DFT results

optB88-vdW//rev-vdW-DF2 gives the reaction Al(CH3)2Cl* → Al(CH3)Cl* + CH3* on Al-terminated RuAl(100) precovered with 2.5 Me-amd per nm² (1.61 nm² cell, Me-amd: N,N'-dimethylacetamidinate) (remark: the same calculation in rev-vdW-DF2 missed its lab check on clean surfaces' barriers; the layer rearranges into a higher form than its reference, and a lower one may exist; any barrier to entering the layer is left out) an energy of the transition state relative to the gas-phase reactant of -0.67 eV.
RPBE//rev-vdW-DF2 predicts that cyclo[CCHCH(O)CHCH] adsorbed on Rh(100) (remark: the same calculation in rev-vdW-DF2 missed its lab check) has a formation energy (against H2O(g), CH4(g) and H2(g)) of 7.48 eV.
r2SCAN meta-GGA predicts that Co on Ti's site in cubic SrTiO3 (Pm-3m) has a unpaired electrons (charge +3) of 2.
transition-state theory with Eckart tunneling on r2SCAN-D4//ωB97X-D3(BJ) predicts that the gas-phase reaction MoH2Cp2 + SiH(OSiH3)3 → MoH(Si(OSiH3)3)Cp2 + H2 (second reactant: a molecular model of a hydride; surface modeled: silica) (remark: not checked against measurements) has a log10 of the rate constant in cm³ molecule⁻¹ s⁻¹ (100 °C, high-pressure limit) of -39.1, a log10 of the rate constant in cm³ molecule⁻¹ s⁻¹ (200 °C, high-pressure limit) of -33.9, a log10 of the rate constant in cm³ molecule⁻¹ s⁻¹ (300 °C, high-pressure limit) of -30.5 and a log10 of the rate constant in cm³ molecule⁻¹ s⁻¹ (400 °C, high-pressure limit) of -28.0.
HSE06 ΔSCF on r2SCAN geometries gives Mo on W's site next to P on Se's site in 2H-WSe2 (P63/mmc) (2H polytype, at the measured lattice, charge -1, atom: Mo with 1 P at 2.44 Å and 5 Se at 2.52 to 2.53 Å, part of the defect) (remark: such values missed their lab check, which had only other elements) a core-level Mo 3d binding-energy shift (relative to Mo on W's site at charge 0) of -0.60 eV.
RPBE//rev-vdW-DF2 predicts that the reaction Si2H6* → 2 SiH3* on Ni/Si-terminated NiSi(111) precovered with 1.9 (Cp) per nm² (cell cross-section 1.54 nm^2) (remark: only an estimate, as no saddle converged) has a reverse activation barrier from the separately adsorbed products of 2.10 eV and an energy of the transition state relative to the gas-phase reactant of 0.88 eV.
optB88-vdW//rev-vdW-DF2 gives Ta(CH₃)₃Cl₂* → Ta(CH₃)₂Cl₂* + CH₃* on Si/TaSi₂(101̄2) (Si-terminated substrate, 11.8 added Si/nm²) (cell cross-section 1.53 nm^2) (remark: the same calculation in rev-vdW-DF2 missed its lab check on clean surfaces' barriers; the surface itself rearranges; no saddle, as the path falls straight to the products; further bonds break past the saddle) an energy of the proposed path's top above the adsorbed reactant of 0.16 eV and an energy of the proposed path's top relative to the gas-phase reactant of -0.72 eV.
DFT (PBEsol) gives the band of the antisymmetric Si-N stretch of NH bonded to two Si (one mode per cell) at the reacting site before the step N-H* + Hf(NMe2)4 → N-Hf(NMe2)3* + HNMe2 on β-Si3N4(0001) with 6.0 NH2 and 6.0 NH per nm² (1.5 nm² cell) (remark: not checked against measurements; less sure, as it couples to atoms that were held) an infrared intensity (per cell, field normal to the surface) of 2.7 km/mol.
TASK gives a complex of one oxygen vacancy and 2 fluorine atoms near the interface of orthorhombic-phase HfO₂(100) on amorphous SiO₂ (d = 0.7 Å from interface 1, in the o-HfO₂ region) (remark: one site in one model; one charge is only metastable; includes a wider rearrangement of the stack; the same calculation in HSE06 missed its lab check) a transition level above valence band of orthorhombic HfO2 (0/-1) of 6.48 eV.
r2SCAN meta-GGA predicts that Al on Zr's site next to Si on Zr's site in monoclinic ZrO2 (P21/c) (charge -1) has a Bader charge of O (one atom 2.9 Å from the defect's centre, the lower in value of 2 sorts there) of -1.49 e, a Bader charge of O (one atom 2.9 Å from the defect's centre, the higher in value of 2 sorts there) of -1.38 e, a Bader charge of Zr (one atom 3.1 Å from the defect's centre) of 2.64 e, a Bader charge of O (one atom 3.4 Å from the defect's centre) of -1.29 e, a Bader charge of O (one atom 3.5 Å from the defect's centre) of -1.42 e and a Bader charge of O (one atom 3.9 Å from the defect's centre) of -1.29 e.
DD-r2SCAN gives a vacancy of In next to a vacancy of O in bixbyite In2O3 (Ia-3) (on the In site with 6 O neighbours at a mean 2.19 Å, net spin 2 μB at charge +3 and 1 μB at charge +2) (remark: the same atoms are lower as another defect; such barriers missed their lab check, and real ones can be far lower) a classical capture barrier from the configuration-coordinate curves (electron capture at charge +3) of 0.47 eV and a Marcus capture barrier (electron capture at charge +3) of 0.51 eV.
HSE06-D3//r2SCAN+rVV10 gives WF₆ on hydroxylated MgO(111) with a bridging-OH density of 13.1 per nm² (coverage 1.09 per nm², reacted: split into WOF5 (with O from the surface, unbound) and F (on Mg), 1 W-F bond opened) (remark: not checked against measurements; other products may be lower) a reactive adsorption energy from the gas (negative if exothermic) of -2.53 eV.
r2SCAN meta-GGA gives the Ti_Ga-Be_Ga complex in β-Ga₂O₃ (C2/m, no. 12) (ground-state configuration in each charge state) (remark: not checked against measurements) a relaxation volume (charge +1, Fermi level at the valence band top) of -5.9 Å³ and a relaxation volume (charge +1, Fermi level at the conduction band bottom) of 1.3 Å³.
DD-PBE0 + transition-state theory with r2SCAN prefactors predicts that hydrogen interstitial (H_i) in amorphous In-Sb oxide with In:Sb = 5:1 (mean value over the sites) (remark: a learned potential made the glass; not checked against measurements; in r2SCAN it would probably ionise first at some sites) has a log10 of the lowest-barrier hop's rate per second (charge -1, H moves among the metals, at 100 °C) of 5.7, a log10 of the lowest-barrier hop's rate per second (charge -1, H moves among the metals, at 250 °C) of 7.8 and a log10 of the lowest-barrier hop's rate per second (charge -1, H moves among the metals, at 400 °C) of 9.0.
rev-vdW-DF2 gives the band of the C-C stretch of CH bonded to two C and Ru (mixed with the bend of CH bonded to two C and Ru; the 2nd highest in wavenumber of 4 such; 5 modes per cell) at the reacting site after the step Ru(EtCp)2 → C14H17Ru* + H* (Ru(EtCp)2 dissociates at a C-H bond of an ethyl's CH3) on Ir(111), with a quarter layer of O in fcc hollows (2×2) (supercell cross-section 1.0 nm²) (remark: the product may have lower forms) a mean length of the stretching bonds of 1.436 Å.
DFT-LDA gives cation-codoped polar orthorhombic Hf₀.₅Zr₀.₅O₂ containing La (6.25% of cation sites) and Ta (6.25% of cation sites) (0% biaxially strained (001) film, disorder represented by a single Hf₁₄Zr₁₄La₂Ta₂O₆₄ SQS, concerted polarization flip along the tetragonal pathway) (remark: the same calculation in r2SCAN+rVV10 missed its lab check; probably an upper bound; real films switch at far lower fields) an intrinsic coercive field from the path's steepest slope (forward) of 10.3 MV/cm and an intrinsic coercive field from the path's steepest slope (backward) of 10.3 MV/cm.
PBEsol on HSE06 geometries gives Sn on C's site next to a vacancy of C in C (Fd-3m) (charge +1, spin 1/2, about C2h symmetry, nucleus: Sn with 6 C at 2.09 to 2.10 Å, part of the defect, 2.09 Å from the atom with the most spin) (remark: not a gapped ground state in this method; the isotropic part lacks core polarization) an isotropic ¹¹⁹Sn hyperfine coupling a of 537 MHz and an axial ¹¹⁹Sn hyperfine coupling b (A∥ = a + 2b) of -16.0 MHz.
transition-state theory with Eckart tunneling on ωB97M-V//ωB97X-D3(BJ) predicts that the gas-phase protolysis WO(CH3O)2F2 + CH3OH → WO(CH3O)3F + HF (remark: this method missed its lab check on rates; overstated, as the saddle lies below the reactants) has a log10 of the reaction probability per collision (100 °C, high-pressure limit) of -4.9, a log10 of the reaction probability per collision (200 °C, high-pressure limit) of -5.1, a log10 of the reaction probability per collision (300 °C, high-pressure limit) of -5.2 and a log10 of the reaction probability per collision (400 °C, high-pressure limit) of -5.3.
r2SCAN with semicore states predicts that a Zn atom (bonded to 4 O at 1.95 to 2.03 Å) in gallium zinc oxide (amorphous, 1 Ga per 1 Zn) (non-defective cell, melt-quench realization 5) (remark: such values missed their lab check; a learned potential made the glass) has a quadrupole coupling C_Q of ⁶⁷Zn of 21.8 MHz.
rev-vdW-DF2 gives atomic chlorine on the Si-terminated (011) surface of PtSi (lattice axes b < a < c), precovered with 5.1 Cl atoms per nm² (cell cross-section 1.58 nm^2) (remark: the surface itself rearranges; the layer rearranges into a higher form than its reference, and a lower one may exist) a net Bader charge on the adsorbate of -0.71 e, a work function change on adsorption of 0.02 eV and a highest harmonic wavenumber of the adsorbate of 341 cm-1.
HSE06 ΔSCF on r2SCAN geometries gives an O atom (neighbours Zn at 1.92 Å (which has 3 O), Zn at 1.99 Å (3 O), Zn at 2.01 Å (4 O), Zn at 2.09 Å (4 O); 2.86 Å from the defect) at an O vacancy holding one H (charge -1; as H on metal; the missing O was bonded to 1 Ga and 2 Zn; nearest metals Ga at 1.8 Å, Zn at 1.9 Å, Zn at 2.5 Å, Ga at 2.9 Å and Zn at 3.4 Å) in In-Ga-Zn oxide (amorphous, 1:3:6 metal atomic ratio) (remark: not checked against measurements; a learned potential made the glass; it may ionize in a larger cell; metals trap two of the electrons, and in HSE06 such forms are almost never as stable as charge +1; without the cell's charged background, about 0.2 eV higher per unit of positive charge) a core-level O 1s binding-energy shift (relative to its element's mean in the defect-free film) of -0.05 eV.
r2SCAN+rVV10 gives a neutral 180° domain wall in monolayer GeSe of the SnS type (at +4% strain along the armchair axis with the other axis held, started on a row with an upper metal, two walls per 10 cells) (remark: not checked against measurements; the wall may be at a saddle, and functionals differ widely) a wall energy (negative if stripes are preferred) of 201.68 meV/Å, a wall width (from the steepest gradient between rows) of 4.2 Å and a peak polar displacement between the walls as a share of the uniform layer's of 1.08.
r2SCAN+rVV10 predicts that the etch step *GaCl + Cl2(g) → *GaCl-Cl + Cl (on 1 As), where Cl is shared with Ga (Cl2 splitting its Cl-Cl bond; once the site has reacted with 1 Cl2) on bare GaAs(110) slab (supercell cross-section 1.35 nm²) has a length of the new Ga-Cl bond in the product of 2.30 Å.
HSE06 ΔSCF gives a Si atom (bonded to 2 O at 1.66 to 1.73 Å and 1 C at 1.99 Å; 2.7 Å from the defect's centre; 1.4 Å into the amorphous SiO2 from the interface) at interstitial C (charge -1; spin moment 1 μB; 0.9 Å into the 4H-SiC from the interface) in a stack of SiO₂/4H-SiC(11̄00) interface (remark: atoms' shifts narrowly missed their lab check; one small model of the interface; the mean of any spin-split line; includes a wider rearrangement of the stack; atoms move off their sites; the frozen core made Si's shifts 12% too large in test molecules) a core-level Si 2p binding-energy shift (relative to the same atom without the defect) of -2.03 eV.